{"formula": "step *Ru(acac)3 → *Ru(CH3C(O)CHC(CH2)O)(acac)2 + *H on the (10-11) facet of ruthenium", "case": "acac: acetylacetonate", "xc": "harmonic transition-state theory on RPBE//rev-vdW-DF2", "remark": "close to its periodic image, so may depend on the cell's size; the barrier may be far too high, as the path may not begin at the reactant's lowest pose", "base-10 logarithm of the forward reaction rate constant in s⁻¹ at 200 °C": 10.2, "base-10 logarithm of the forward reaction rate constant in s⁻¹ at 300 °C": 10.7, "base-10 logarithm of the forward reaction rate constant in s⁻¹ at 400 °C": 11.1, "log10 of the backward rate constant in site⁻¹ s⁻¹ at 300 °C and unit coverages": 4.8}
{"formula": "acac-release step BHOC(CH3)(CHC(CH3)(O))* ⟶ acac* + BH* at the Mo(110) surface", "case": "acac: acetylacetonate", "xc": "harmonic transition-state theory on r2SCAN+rVV10//rev-vdW-DF2", "remark": "the same calculation in rev-vdW-DF2 missed its lab check on barriers", "base-10 logarithm of the forward reaction rate constant in s⁻¹ at 200 °C": 3.9, "base-10 logarithm of the forward reaction rate constant in s⁻¹ at 300 °C": 5.5, "base-10 logarithm of the forward reaction rate constant in s⁻¹ at 400 °C": 6.6, "log10 of the backward rate constant in site⁻¹ s⁻¹ at 300 °C and unit coverages": 2.4}
{"formula": "BHOC(CH3)(CHC(CH3)(O))* → BOC(CH3)(CHC(CH3)(O))* + H* on Co(0001)", "xc": "harmonic transition-state theory on rev-vdW-DF2", "remark": "this method missed its lab check on barriers", "base-10 logarithm of the forward reaction rate constant in s⁻¹ at 200 °C": 10.9, "base-10 logarithm of the forward reaction rate constant in s⁻¹ at 300 °C": 11.4, "base-10 logarithm of the forward reaction rate constant in s⁻¹ at 400 °C": 11.8, "log10 of the backward rate constant in site⁻¹ s⁻¹ at 300 °C and unit coverages": 11.2}
{"formula": "cyclo[CH(O)CHCHCHCHCH]_ads → cyclo[CCHCH(O)CHCHCH]_ads + H_ads at the rhodium (211) surface", "xc": "harmonic transition-state theory on r2SCAN+rVV10//rev-vdW-DF2", "remark": "the same calculation in rev-vdW-DF2 missed its lab check on barriers; the slab's lower magnetic state isn't used", "base-10 logarithm of the forward reaction rate constant in s⁻¹ at 200 °C": 5.0, "base-10 logarithm of the forward reaction rate constant in s⁻¹ at 300 °C": 6.5, "base-10 logarithm of the forward reaction rate constant in s⁻¹ at 400 °C": 7.5, "log10 of the backward rate constant in site⁻¹ s⁻¹ at 300 °C and unit coverages": 6.2}
{"formula": "the reaction Sc(acac)* → Sc(CH3C(O)CHC(CH2)O)* + H* on Al/Sc-terminated Al3Sc(111)", "case": "acac: acetylacetonate", "xc": "harmonic transition-state theory on rev-vdW-DF2", "remark": "this method missed its lab check on barriers", "base-10 logarithm of the forward reaction rate constant in s⁻¹ at 200 °C": 5.6, "base-10 logarithm of the forward reaction rate constant in s⁻¹ at 300 °C": 6.8, "base-10 logarithm of the forward reaction rate constant in s⁻¹ at 400 °C": 7.6, "log10 of the backward rate constant in site⁻¹ s⁻¹ at 300 °C and unit coverages": 5.6}
{"formula": "CHC(a) → CH(a) + C(a) on the iridium (211) surface", "xc": "harmonic transition-state theory on optB88-vdW//rev-vdW-DF2", "remark": "the same calculation in rev-vdW-DF2 missed its lab check on barriers", "base-10 logarithm of the forward reaction rate constant in s⁻¹ at 200 °C": -0.4, "base-10 logarithm of the forward reaction rate constant in s⁻¹ at 300 °C": 1.9, "base-10 logarithm of the forward reaction rate constant in s⁻¹ at 400 °C": 3.6, "log10 of the backward rate constant in site⁻¹ s⁻¹ at 300 °C and unit coverages": 3.4}
{"formula": "the reaction SiCl3F* → SiCl3* + F* on Ru/Si-terminated CsCl-type RuSi(110)", "xc": "harmonic transition-state theory on optB88-vdW//rev-vdW-DF2", "remark": "the same calculation in rev-vdW-DF2 missed its lab check on barriers; the path may rise further; only an estimate, as no saddle converged", "base-10 logarithm of the forward reaction rate constant in s⁻¹ at 200 °C": 3.7, "base-10 logarithm of the forward reaction rate constant in s⁻¹ at 300 °C": 5.2, "base-10 logarithm of the forward reaction rate constant in s⁻¹ at 400 °C": 6.2, "log10 of the backward rate constant in site⁻¹ s⁻¹ at 300 °C and unit coverages": -0.6, "base-10 logarithm of the reactive sticking coefficient at 300 °C": -6.9}
{"formula": "cyclo[CH2CH2CH2CH2CH2CH2]_ads → cyclo[CH2CH2CH2CH2CH2CH]_ads + H_ads at the nickel (111) surface", "xc": "harmonic transition-state theory on RPBE//rev-vdW-DF2", "remark": "the reactant is unbound in this method, so this means little", "base-10 logarithm of the forward reaction rate constant in s⁻¹ at 200 °C": 2.4, "base-10 logarithm of the forward reaction rate constant in s⁻¹ at 300 °C": 4.2, "base-10 logarithm of the forward reaction rate constant in s⁻¹ at 400 °C": 5.4}
{"formula": "the reaction SiClF3* → SiF3* + Cl* on Si-terminated MnP-type RhSi(011) (axes b < a < c)", "xc": "harmonic transition-state theory on r2SCAN+rVV10//rev-vdW-DF2", "remark": "the same calculation in rev-vdW-DF2 missed its lab check on barriers", "base-10 logarithm of the forward reaction rate constant in s⁻¹ at 200 °C": 4.7, "base-10 logarithm of the forward reaction rate constant in s⁻¹ at 300 °C": 6.0, "base-10 logarithm of the forward reaction rate constant in s⁻¹ at 400 °C": 6.9, "log10 of the backward rate constant in site⁻¹ s⁻¹ at 300 °C and unit coverages": -5.2, "base-10 logarithm of the reactive sticking coefficient at 300 °C": -6.7}
{"formula": "reaction N(CH3)2* + NH3* → HN(CH3)2* + NH2* on Mo/N-terminated β-Mo2N(001)", "xc": "harmonic transition-state theory on r2SCAN+rVV10//rev-vdW-DF2", "remark": "the same calculation in rev-vdW-DF2 missed its lab check on barriers; the program warned about an electronic state", "log10 of the forward rate constant in s⁻¹ at 200 °C, per site at unit coverages": 12.0, "log10 of the forward rate constant in s⁻¹ at 300 °C, per site at unit coverages": 12.0, "log10 of the forward rate constant in s⁻¹ at 400 °C, per site at unit coverages": 12.0}
{"formula": "reaction Ti(CH3CH(CH3)O)3(NH2)* → Ti(CH3CH(CH3)OH)(CH3CH(CH3)O)2(NH)* on N/Ti-terminated TiN(100)", "xc": "harmonic transition-state theory on RPBE//rev-vdW-DF2", "remark": "no saddle, and the path may rise further", "base-10 logarithm of the forward reaction rate constant in s⁻¹ at 200 °C": -1.7, "base-10 logarithm of the forward reaction rate constant in s⁻¹ at 300 °C": 0.9, "base-10 logarithm of the forward reaction rate constant in s⁻¹ at 400 °C": 2.8, "log10 of the reverse rate coefficient in s⁻¹ at 300 °C": 12.6}
{"formula": "the reaction cyclo[CH2CH2CH2CHCHCH]* → chd* + H* on Cu(111)", "case": "chd: 1,3-cyclohexadiene", "xc": "harmonic transition-state theory on r2SCAN+rVV10//rev-vdW-DF2", "remark": "the same calculation in rev-vdW-DF2 missed its lab check on barriers", "base-10 logarithm of the forward reaction rate constant in s⁻¹ at 200 °C": 5.9, "base-10 logarithm of the forward reaction rate constant in s⁻¹ at 300 °C": 7.2, "base-10 logarithm of the forward reaction rate constant in s⁻¹ at 400 °C": 8.2, "log10 of the backward rate constant in site⁻¹ s⁻¹ at 300 °C and unit coverages": 7.8}
{"formula": "SiHCl2(a) → SiCl2(a) + H(a) on the Si-terminated (111) face of CoSi2", "xc": "harmonic transition-state theory on r2SCAN+rVV10//rev-vdW-DF2", "remark": "the same calculation in rev-vdW-DF2 missed its lab check on barriers", "base-10 logarithm of the forward reaction rate constant in s⁻¹ at 200 °C": 10.3, "base-10 logarithm of the forward reaction rate constant in s⁻¹ at 300 °C": 10.7, "base-10 logarithm of the forward reaction rate constant in s⁻¹ at 400 °C": 10.9, "log10 of the backward rate constant in site⁻¹ s⁻¹ at 300 °C and unit coverages": 7.3}
{"formula": "reaction HCl* + O* → OH* + Cl* on Si-terminated hexagonal MoSi2(10-11)", "xc": "harmonic transition-state theory on rev-vdW-DF2", "remark": "this method missed its lab check on barriers", "log10 of the forward rate constant in s⁻¹ at 200 °C, per site at unit coverages": 8.7, "log10 of the forward rate constant in s⁻¹ at 300 °C, per site at unit coverages": 9.1, "log10 of the forward rate constant in s⁻¹ at 400 °C, per site at unit coverages": 9.4, "log10 of the backward rate constant in site⁻¹ s⁻¹ at 300 °C and unit coverages": 1.1}